Simulation summary

Q: What does B3LYP give for AlGa<sub>3</sub>InP<sub>5</sub> (R3m)?
A: The computed bandgap is 2.05 eV.

Task: estimate the EV93 result for K2MnCl4Br2 (I4/mmm) (+2.4% biaxial strain in the (001) plane, other dimensions held).
Answer: maximum local spin moment 3.028 Bohr magnetons

Task: estimate the DFT (r2SCAN) result for Ba4MgTe5 (R-3m).
Answer: atomic volume 40.1 A^3/atom

Task: estimate the PET-OMat-S (machine-learned potential) result for Ce<sub>4</sub>Ge<sub>3</sub>Mn<sub>4</sub>Si (I4mm).
Answer: heat of formation -0.47 eV per atom

Task: estimate the HSE06+BSE result for dolomite-type C<sub>2</sub>MgO<sub>6</sub>Sr.
Answer: lowest direct exciton binding energy 3.126 eV, energy of the first bright exciton 6.415 eV and BSE refractive index at 589 nm 1.704

Q: What does DFT (PBEsol) give for Cu<sub>2</sub>Ni<sub>2</sub>Sn (I4mm)?
A: The heat of formation is 0.05 eV per atom.

Task: estimate the rVV10 result for H<sub>3</sub>Nb<sub>2</sub>S<sub>6</sub>Ta (Cm) (in the unit cell of TaNb<sub>2</sub>Se<sub>6</sub>H<sub>3</sub>).
Answer: frequency of the lowest Γ-point optical mode (negative values denote imaginary frequencies) 129.3 cm^-1

Task: estimate the HISS result for Au<sub>4</sub>Nb<sub>5</sub>V<sub>3</sub> (P1).
Answer: atomic volume 16.6 A^3/atom

Task: estimate the ωB97X result for HgSSeZn (R3m).
Answer: computed lowest direct bandgap 5.509 eV

Task: estimate the DFT (PBEsol) result for BaCaSe<sub>4</sub>Sr<sub>2</sub> (P2/m) (-3% strain along the [100] axis, no transverse cell relaxation).
Answer: computed lowest direct bandgap 1.766 eV

Task: estimate the WC result for alpha-boron (R-3m) (-0.75% uniaxial strain parallel to [11-20]).
Answer: computed lowest direct bandgap 1.778 eV
Measurements on B (amorphous) find a smallest direct gap of 1.38 eV (film, from spectral dependence of imaginary permittivity, optical constants).

Task: estimate the hybrid DFT (HSE06) result for VPt (P4/mmm) (+2% biaxial strain in the (001) plane, other dimensions held).
Answer: density of states N(E) averaged over approximately E<sub>F</sub> ± 0.2 eV 0.451 states/eV per atom, mean Fermi velocity ⟨v<sub>F</sub>⟩ 6.584 10⁵ m/s, strain-induced change in total energy 21.53 meV/atom and ⟨σ<sub>∥</sub>⟩ (tension positive) 11.80 GPa

Q: What does DFT (r2SCAN) give for As<sub>3</sub>CuHf<sub>2</sub> (P-4m2) (in the unit cell of CuHf<sub>2</sub>Sb<sub>3</sub>) (remark: without LO-TO splitting)?
A: The highest-frequency Γ mode without LO–TO splitting is 148 cm^-1.

Q: What does r2SCAN+SOC give for BaCa (P6<sub>3</sub>/mmc)?
A: The heat of formation is 0.06 eV per atom.

Task: estimate the hybrid DFT (HSE06) result for RhPt2Zn (Cmmm) (-4.5% biaxial strain in the (001) plane, other dimensions held).
Answer: computed bandgap 0.00 eV

Q: What does hybrid DFT (HSE06) give for Mo<sub>3</sub>Ta<sub>2</sub>W (Amm2) (remark: doubtful: it includes the strain energy of another functional's geometry)?
A: The heat of formation is -0.09 eV per atom.